crystal & space group & system & functional & remark & result \\
\hline
Si3Ge (P-4m2) with Te on 2.08% of the Si sites (7.5×10²⁰ cm⁻³) & - & ordered alloy, periodic array of neutral dopants, site beside 2 Si and 2 Ge, at the undoped r2SCAN lattice, site symmetry mm2, no spin-orbit coupling & LAK on r2SCAN geometries & the same calculation in HSE06 missed its lab check; another form is close in energy, and other methods may prefer it; the sampled k-points may miss some valleys & optical mass m_opt with the donors replaced by host atoms and jellium at the same free-electron count 0.474 m₀; bare plasma frequency ω_p of the dopant-free host with equally many electrons in jellium 2.09 eV \\
Hf in place of one Si atom 3.1 Å below the Si-terminated C54-TiSi2(111) surface & - & axes a < b < c & r2SCAN+rVV10 on rescaled rev-vdW-DF2 geometries & the same calculation in rev-vdW-DF2 missed its lab check on pure metals; the clean surface is partly reconstructed & ΔE_sub (Hf from Hf(s), Si to Si(s)) 0.70 eV; energy change on moving the impurity to this site from an equivalent site 4.4 Å below the surface -0.50 eV \\
the reaction H2O* → OH* + H* on Si-terminated CoSi2(111) precovered with 10.8 O per nm² & - & 1.12 nm² cell & rev-vdW-DF2 & this method missed its lab check on clean surfaces' barriers; the layer has a lower arrangement that the search missed; the barrier may be too high, as the path starts above the reactants' lowest state; the surface itself rearranges; counts from the reactant's rearranged layer; the top may be too high, as its layer is in a higher form than the reactant's; may include a further rebuilding of the surface & transition-state level on the energy profile, with the gas-phase reactant as zero 0.85 eV; transition-state energy relative to that on the clean surface, both referenced to the gas phase 0.81 eV \\
gaseous Mo(allyl)(CO)2⁻ & - & singlet, anion of: (allyl)dicarbonylmolybdenum & r2SCAN-D4//ωB97X-D3(BJ) & - & electronic energy of the triplet state with respect to the singlet state 0.25 eV \\
Σ19 [-111] symmetric tilt boundary on (532) planes in face-centered cubic Ir & - & - & RPBE & the same calculation in r2SCAN missed its lab check & E_GB 1.440 J m⁻² \\
clean Cu(100) single-crystal surface & - & ordered monolayer of the phosphonic acid C6H7O3P (R-PO(OH)2 → RPO3H* + ½ H2, R = phenyl), 4.51 molecules per nm², 2 per cell & rev-vdW-DF2 & this kind of calculation missed its lab check; such changes were mostly too negative & work function change upon coating -1.77 eV \\
β-Si3N4 & P63/m & O on N's site next to O on N's site, charge 0, C1 symmetry, atom: the defect's O with the longer distance to its nearest Si, with 2 Si as neighbours & DFT-r2SCAN & the structure may be metastable in r2SCAN & ∠(Si–O–Si) 137 deg \\
4H-SiC & - & substitutional Mg impurity at the Si site, 4H polytype, quasi-cubic (k) Si site, charge -2 & DFT-HSE06 & - & Mg–C distance to the 3 nearest C neighbors 2.06 Å; longitudinal force constant Φ_L(Mg–C) for the 3 C atoms nearest to Mg 7.9 eV/Å²; Mg–C distance (4th nearest C atom) 2.08 Å; Mg–C stretching force constant for the 4th nearest C atom 7.0 eV/Å² \\
the aqueous cleavage of the Si-H bond of Si(AsH2)(SiH3)(OH)-H (a cluster model of silicon with arsenic) by OH⁻ & - & 3 further explicit waters, etchant at 1 mol/L, associative path & ωB97M-V/SMD//B3LYP-D4 & this method missed its lab check & E_el(product complex) − E_el(separated reactants) -129.1 kJ mol⁻¹ \\
m-ZrO2 & - & substitutional Pd impurity at the Zr site, charge 0, atom: O with 1 Pd at 1.96 Å and 2 Zr at 2.09 to 2.12 Å, 2.0 Å from the defect & DFT-r2SCAN & - & net Bader charge on O in the ground state -1.07 e; O Bader charge variation ΔQ with respect to the perfect lattice 0.23 e \\
gas-phase EI fragmentation CCl2I + e⁻ → [CCl2]⁺ + I + 2e⁻ & - & - & r2SCAN-D4//ωB97X-D3(BJ) & not checked against measurements & thermochemical onset at 0 K 10.72 eV \\
polar Pca2₁ phase of Hf0.5Zr0.5O2 with 6.25 cat.% Sc and F on 3.12% of anion sites & - & stress-free, one quasi-random Hf15Zr15Sc2O62F2 cell, uniform polarization reversal through the tetragonal structure & DFT (LDA) & the same calculation in r2SCAN+rVV10 missed its lab check; real films switch at far lower fields & intrinsic E_c from the steepest slope of the path (forward) 14.8 MV/cm; intrinsic coercive field from the maximum slope of the switching path, backward 13.6 MV/cm \\
one Al atom on free-standing single-layer h-BN with a one-ring hole of six atoms, mono-H-terminated at its 6 rim atoms & - & - & HSE06+rVV10 on r2SCAN+rVV10 geometries & not checked against measurements & through-sheet diffusion barrier from where the atom lands 1.09 eV \\
bare MgO(100) & - & etch step *MgF + HF(g) → *MgF-F + H (on 1 O) (HF splitting its H-F bond; once the site has reacted with 1 HF), 1.41 nm² cell & r2SCAN+rVV10 & other bonds change too; the product isn't quite the equation's & ZPE correction to ΔE_rxn (product relative to separated reactants) 0.09 eV \\
PF3 adsorbed on Rh(111) already carrying 4.0 CO adsorbates per square nanometre & - & 1.01 nm² cell & r2SCAN+rVV10//rev-vdW-DF2 & the same calculation in rev-vdW-DF2 missed its lab check on clean surfaces; the slab's lower magnetic state isn't used & energy of adsorption (negative = exothermic) -2.26 eV; shift in adsorption energy vs. the clean surface (positive if weaker) 0.02 eV \\
AlPt2 & Pmma & r2SCAN structure, axes b < c < a & DFT-r2SCAN & - & average carrier speed at the Fermi level 3.76 ×10⁵ m/s \\
a-InZnO (In:Zn = 2:1) & - & O atom (bonded to 3 In and 1 Zn; 3.58 Å from the defect) at an O vacancy (charge +2; the missing O was bonded to 3 In; nearest metals In at 2.1 Å, In at 2.6 Å, In at 3.4 Å, In at 3.5 Å and In at 3.5 Å) & LAK on r2SCAN geometries & such values missed their lab check; a learned potential made the glass & C_Q(¹⁷O) 4.48 MHz \\
non-crystalline In–Ga–Zn oxide with [In]:[Ga]:[Zn] = 2:1:2 & - & O atom (neighbours In at 2.02 Å (which has 4 O), In at 2.08 Å (6 O), Zn at 2.14 Å (5 O)), defect-free, quenched sample 2, 1 eV broadening, energy scale calibrated to ZnO's measured peak & r2SCAN with a full core hole & not checked against measurements; a learned potential made the glass & X-ray absorption cross-section σ at O K-edge peak 1 of 4 0.72 Mb; O K-edge XAS peak cross-section (peak 2 of 4) 0.66 Mb; photoabsorption cross-section σ at the 3rd of 4 O K-edge peaks 0.63 Mb; peak absorption cross section σ_peak at the oxygen K edge (4th peak out of 4) 0.71 Mb \\
antipolar orthorhombic Pbca ZrO2 with cation fractions of 6.25% yttrium and 6.25% tantalum & - & clamped to the polar phase's (001) plane at +2% biaxial strain, in its own lowest orientation, one quasi-random Zr28Y2Ta2O64 cell & r2SCAN+rVV10 & - & volume per cation site 34.47 Å3; mean of the two in-plane normal stresses (positive in tension) 7.3 GPa \\
Mg adsorbed on free-standing single-layer 2H-WSe2 & - & - & r2SCAN+rVV10 & such values missed their lab check & (+/0) CTL above the VBM 0.75 eV; donor ionization energy (+/0) 0.96 eV; charge-state transition energy E(+1/0) on the absolute vacuum scale -4.60 eV \\
ZrHfO4 & Pc & substitutional Co impurity at the Hf site, an ordered alloy, in its lowest form at each charge & DFT-HSE06 & the supercell may bias an open shell's anisotropy; not checked against measurements & E_f(strained) − E_f(unstrained) for q = -3 at E_F = E_VBM, hydrostatic ΔV/V_0 = -1.5% 122 meV; E_f(strained) − E_f(unstrained) for q = -3 at E_F = E_VBM, hydrostatic ΔV/V_0 = +1.5% -124 meV; ΔE_form (-2% biaxial strain, (001) plane, q = -3, E_F at VBM) 15 meV; ΔE_form (+2% biaxial strain, (001) plane, q = -3, E_F at VBM) -122 meV; strain-induced shift in formation energy for charge state q = -3 with E_F at the valence band maximum, uniaxial stress along [100], ε = -1% -42 meV; strain-induced shift in formation energy for charge state q = -3 with E_F at the valence band maximum, uniaxial stress along [100], ε = +1% 29 meV \\
polar orthorhombic (Pca21) Hf0.25Zr0.75O2 & - & stress-free, one quasi-random Zr24Hf8O64 cell, lowest unconstrained path found for polarization reversal in 32 formula units & r2SCAN+rVV10 & not checked against measurements; its saddle is one of uniform reversal & energy barrier to polarisation reversal, ΔE_b 51.1 meV per formula unit \\
BH3 adsorbed on Mo(110) precovered with 8.0 O per nm² & - & 1.12 nm² cell & rev-vdW-DF2 & the layer rearranges into a higher form than its reference, and a lower one may exist & net Bader charge of the adsorbate -0.61 e; adsorption-induced work function change 0.06 eV; highest adsorbate normal-mode frequency (harmonic approximation) 2237 cm⁻¹ \\
near-interfacial V_O in an amorphous HfO2/Al2O3 bilayer, both layers amorphous & - & 1.7 Å into the amorphous HfO2 from interface 2, at a site bonded to 1 Al + 2 Hf, Fermi level at the VBM of amorphous HfO2, against O2 molecules & DFT-HSE06 & one site in one model; not converged with the cell's size; not checked against measurements & formation energy, charge state -1 11.40 eV \\
H2O2 on the clean Ti-terminated TiN(111) surface & - & coverage 1.08 per nm², reacted: split into 2 × OH (on Ti), 1 O-O bond opened & r2SCAN+rVV10 & the slab's magnetism is unchecked; the slab's magnetism is probably much exaggerated & net Bader charge on the adsorbate's original atoms -1.55 e; work function change upon adsorption -0.79 eV; absolute Hirshfeld spin moment of the adsorbate 0.06 Bohr magnetons \\
elementary step WOF2* + * → WOF* + F* on W(110) & - & - & rev-vdW-DF2 & - & d(W–F) at the transition state for the bond being cleaved 2.78 Å; TS imaginary mode frequency with a frozen slab (absolute value) 79 cm⁻¹; net Bader charge on the adsorbate in the activated complex -1.06 e; ZPE correction to the forward barrier -0.01 eV \\
isolated neutral Cl–Bi atom pair & - & lowest electronic state found, the interaction energy over the bare nuclei's repulsion & scalar-relativistic r2SCAN & not checked against measurements & screening function χ at an internuclear separation of 0.3 Å 0.122; screening function χ at an internuclear separation of 0.35 Å 0.0959; screening function χ at an internuclear separation of 0.4 Å 0.0763; screening function χ at an internuclear separation of 0.45 Å 0.0613; screening function χ at an internuclear separation of 0.5 Å 0.0498; screening function χ at an internuclear separation of 0.6 Å 0.0343 \\
non-crystalline In–Ga–Zn oxide with [In]:[Ga]:[Zn] = 1:1:4 & - & O atom (neighbours Ga at 1.87 Å (which has 4 O), Zn at 2.02 Å (4 O), Zn at 2.08 Å (4 O), Zn at 2.31 Å (4 O); 2.75 Å from the defect) at an O vacancy holding one H (charge +1; as H on metal; the missing O was bonded to 2 Ga and 1 Zn; nearest metals Zn at 1.9 Å, Ga at 1.9 Å, Ga at 1.9 Å, Ga at 3.2 Å and Ga at 3.4 Å) & HSE06 on r2SCAN geometries & such values missed their lab check; a learned potential made the glass & C_Q(¹⁷O) -3.67 MHz; EFG asymmetry parameter η 0.62 \\
Sn2Mo & P6_222 & r2SCAN structure & HSE06 + Boltzmann transport with a constant relaxation time & the same calculation in r2SCAN missed its lab check on Hall coefficients for a constant mean free path; so anisotropic that a polycrystal's value can lie far from the mean & ordinary Hall coefficient R_0 at 295 K in a weak field parallel to a (negative for electron-like carriers) 13.1 ×10⁻¹⁰ m³/C; low-field ordinary Hall coefficient R_H at 295 K for B ∥ c -13.4 ×10⁻¹⁰ m³/C; ordinary ⟨R_H⟩ (295 K, B → 0, orientation average) 4.26 ×10⁻¹⁰ m³/C \\
GaEt3 adsorbed on fluorinated wurtzite ZnO(10-10), with 11.9 F per nm² & - & coverage 0.75 per nm², reacted: split into GaC4H10 (on F and O) and C2H5 (on Zn), 1 Ga-C bond opened & r2SCAN+rVV10 & not checked against measurements; the surface is metastable, as it has a lower form; other products may be lower & reactive adsorption energy from the gas (negative if exothermic) -1.92 eV \\
amorphous SiO2 surface with an OH density of 4.1 nm⁻² & - & reaction O-H* + Mo(NtBu)2(NMe2)2 → O-Mo(NtBu)2(NMe2)* + HNMe2 (Mo(NtBu)2(NMe2)2 = bis(tert-butylimido)bis(dimethylamido)molybdenum) at a full inhibitor layer of trimethoxy(propyl)silane (bound by Si(nPr)(OMe)3 + H* → SiC5H13O2* + CH4O; 2.8 per nm²), less one molecule per cell,, 1.45 nm² cell, gas at 10 Pa & transition-state theory on ωB97M-V//r2SCAN+rVV10 & not checked against measurements; one patch of a glass that a learned potential made; the slab has a lower form; with estimated vibrations & log10 of the site-normalized net reaction rate in s⁻¹ at 150 °C, with competing channels neglected -2.6; log10 of the site-normalized net reaction rate in s⁻¹ at 250 °C, with competing channels neglected -3.2; log10 of the site-normalized net reaction rate in s⁻¹ at 350 °C, with competing channels neglected -3.6 \\
an N dangling bond (backed by two Si and one Ga) near the interface of Si3N4 on the polar faces of GaN & - & 1.4 Å into the amorphous Si3N4 from interface 1, the Ga face, (0001), of GaN against Si3N4, Fermi level at the VBM of GaN, against H2 molecules & DFT-HSE06 & one site in one model; not checked against measurements & E_form(q = 0) with respect to the H-passivated site 2.69 eV; E_form(q = -1) with respect to the H-passivated site 3.30 eV \\